Simulation summary

compound, system, functional, remark, result
V_O defect in the interface region of a-HfO2 on a-InGa3Zn2O8, "z = 5.0 Å into a-InGa3Zn2O8 (z = 0 at interface 1), bonding neighbors: 2 Ga, 1 Zn", TASK, one site in one model; shallow levels aren't counted; includes a wider rearrangement of the stack; a lower structure may be missing, stable charge q between the valence and conduction band edges of a-InGa3Zn2O8 2 e
the gas-phase silylation NbI5 + Si2H6 → Nb(SiH3)I4 + SiH3I, -, ωB97X-D3(BJ), -, "reacting Nb-I bond length in reactant 1 2.60 Å; Mayer bond order in reactant 1 of the Nb–I bond involved in the reaction 1.27; Hirshfeld charge of Nb in the first reactant 0.46 e; d(Si–Si) of the reacting bond in the second reactant 2.33 Å; Si-Si Mayer bond order (reacting bond, second reactant) 0.95; q(Si) (Hirshfeld, reacting atom of reactant 2) 0.2 e"
gas-phase dissociative electron attachment e⁻ + Ti(MeCp)I3 → TiI3⁻ + MeCp, -, PBE0-D3(BJ)//ωB97X-D3(BJ), not checked against measurements, thermodynamic energy threshold E_thr at 0 K 0.74 eV
In2O3 (Ia-3) with W on 6.25% of the In sites (1.9×10²¹ cm⁻³), "periodic array of neutral dopants, site beside 6 O, at the undoped r2SCAN lattice, site symmetry 2, no spin-orbit coupling", TASK on r2SCAN geometries, "not checked against measurements; another form is close in energy, and other methods may prefer it", EF − E_CBM of the pure host at equal electron concentration with a homogeneous compensating background charge 1.611 eV